PtS2 [R-3m, no. 166]
functional: r2SCAN+rVV10 and r2SCAN
strongest Raman line: 300 cm-1
strongest Raman line percent of area: 52
strongest Raman line efficiency: 29000 ×10⁻⁹ per cm per sr
total Raman efficiency: 57000 ×10⁻⁹ per cm per sr
mean electronic permittivity: 12.85

K4CaU3O12 [Im-3m, no. 229]
functional: r2SCAN
strongest Raman line: 732 cm-1
strongest Raman line percent of area: 68
strongest Raman line efficiency: 500 ×10⁻⁹ per cm per sr
total Raman efficiency: 730 ×10⁻⁹ per cm per sr
mean electronic permittivity: 4.12

AlB2-type YB2 [P6/mmm]
functional: r2SCAN
strongest Raman line: 601 cm-1

Bi3InS6 [Cmc21, no. 36]
functional: r2SCAN+rVV10 and r2SCAN
strongest Raman line: 203 cm-1
strongest Raman line percent of area: 13
strongest Raman line efficiency: 2000 ×10⁻⁹ per cm per sr
total Raman efficiency: 16000 ×10⁻⁹ per cm per sr
mean electronic permittivity: 11.20

BaGeB2S6 [P1, no. 1]
functional: r2SCAN
strongest Raman line: 366 cm-1
strongest Raman line percent of area: 24
strongest Raman line efficiency: 960 ×10⁻⁹ per cm per sr
total Raman efficiency: 3900 ×10⁻⁹ per cm per sr
mean electronic permittivity: 5.73

Al5P3Se3 [Pmm2, no. 25]
functional: r2SCAN
strongest Raman line: 114 cm-1
strongest Raman line percent of area: 45
strongest Raman line efficiency: 860 ×10⁻⁹ per cm per sr
total Raman efficiency: 1900 ×10⁻⁹ per cm per sr
mean electronic permittivity: 6.38

CaYAl3O7 [P21, no. 4]
functional: r2SCAN
strongest Raman line: 615 cm-1
strongest Raman line percent of area: 16
strongest Raman line efficiency: 15 ×10⁻⁹ per cm per sr
total Raman efficiency: 99 ×10⁻⁹ per cm per sr
mean electronic permittivity: 3.07

Heusler Co2MnSi [Fm-3m, no. 225]
functional: r2SCAN
strongest Raman line: 274 cm-1

Be2GeSiN4 [I-4, no. 82]
functional: r2SCAN
strongest Raman line: 697 cm-1
strongest Raman line percent of area: 66
strongest Raman line efficiency: 260 ×10⁻⁹ per cm per sr
total Raman efficiency: 390 ×10⁻⁹ per cm per sr
mean electronic permittivity: 4.59

half-Heusler ScPdSb
functional: r2SCAN
strongest Raman line: 168 cm-1
strongest Raman line percent of area: 78
strongest Raman line efficiency: 9400 ×10⁻⁹ per cm per sr
total Raman efficiency: 12000 ×10⁻⁹ per cm per sr
mean electronic permittivity: 16.21

NaLiB4O7 [Fdd2, no. 43]
functional: r2SCAN
strongest Raman line: 254 cm-1
strongest Raman line percent of area: 9
strongest Raman line efficiency: 5.1 ×10⁻⁹ per cm per sr
total Raman efficiency: 54 ×10⁻⁹ per cm per sr
mean electronic permittivity: 2.50

Y3CuSiSe7 [P63, no. 173]
functional: r2SCAN
strongest Raman line: 226 cm-1
strongest Raman line percent of area: 36
strongest Raman line efficiency: 1200 ×10⁻⁹ per cm per sr
total Raman efficiency: 3300 ×10⁻⁹ per cm per sr
mean electronic permittivity: 7.97

C8H6CdClN3O3S [P21, no. 4]
functional: r2SCAN+rVV10 and r2SCAN
strongest Raman line: 1398 cm-1
strongest Raman line percent of area: 9
strongest Raman line efficiency: 86 ×10⁻⁹ per cm per sr
total Raman efficiency: 940 ×10⁻⁹ per cm per sr
mean electronic permittivity: 2.94

ordered Cd0.5Zn0.5S [Pmc21, no. 26]
functional: r2SCAN
strongest Raman line: 295 cm-1
strongest Raman line percent of area: 28
strongest Raman line efficiency: 64 ×10⁻⁹ per cm per sr
total Raman efficiency: 230 ×10⁻⁹ per cm per sr
mean electronic permittivity: 5.42

BeGeN2 [Pna21]
functional: r2SCAN
strongest Raman line: 666 cm-1
strongest Raman line percent of area: 62
strongest Raman line efficiency: 450 ×10⁻⁹ per cm per sr
total Raman efficiency: 730 ×10⁻⁹ per cm per sr
mean electronic permittivity: 4.92

byströmite (MgSb2O6)
functional: r2SCAN
strongest Raman line: 530 cm-1
strongest Raman line percent of area: 46
strongest Raman line efficiency: 180 ×10⁻⁹ per cm per sr
total Raman efficiency: 400 ×10⁻⁹ per cm per sr
mean electronic permittivity: 3.82